DFT results

Si(110), with one H on each top Si atom, then modified (added HCl: 1.6 per nm²), recoil ejection of H from the surface, kick along the outward normal to the H atom, which has 1 H-Si bond to the surface and lies 1.12 Å below the highest atom, 1.25 nm² cell at 0 K, one trajectory after a recoil of 4.086 eV; r²SCAN molecular dynamics; displacement of H along the outward surface normal after 1.95 fs 0.54 Å; displacement of H along the outward surface normal after 4.07 fs 1.07 Å; displacement of H along the outward surface normal after 6.24 fs 1.50 Å; displacement of H along the outward surface normal after 10.89 fs 2.06 Å; displacement of H along the outward surface normal after 17.52 fs 2.53 Å; displacement of H along the outward surface normal after 27.1 fs 3.03 Å
Al(CH₃)₃I* dissociation into Al(CH₃)₂I* and CH₃* on Mo(111); rev-vdW-DF2 (remark: this method puts whole depositions too far uphill); energy change of the surface reaction, each species adsorbed on its own -1.64 eV
MoP (molybdenum phosphide) (P6̄m2), isolated 0.65 nm thick (112̄0) slab, 4-atomic-layer slab, ordered F adsorption on the top side at a coverage of 5.6 × 10¹⁴ atoms/cm², conduction along [0001] at 300 K; PBEsol on rescaled r²SCAN geometries (remark: not checked against measurements); width-normalised ballistic conductance for a chemical potential shift of -0.2 eV 7.48 G₀/nm; width-normalised ballistic conductance for a chemical potential shift of -0.1 eV 7.89 G₀/nm; width-normalised ballistic conductance for a chemical potential shift of +0.1 eV 4.10 G₀/nm; width-normalised ballistic conductance for a chemical potential shift of +0.2 eV 4.95 G₀/nm
zinc-blende InP (F-43m), Mg on In's site next to a vacancy of P, in its lowest form at each charge; DD-r²SCAN; min eig(Pij), elastic dipole tensor, q = +2, EF − E_VBM = 0 (positive for expansion) 7.9 eV; intermediate principal component of the defect elastic dipole in charge state +2, Fermi energy at the valence-band maximum, positive for a defect that expands the host 10.3 eV; elastic dipole tensor, max. principal value (q = +2, EF at VBM, > 0 for expansion) 10.3 eV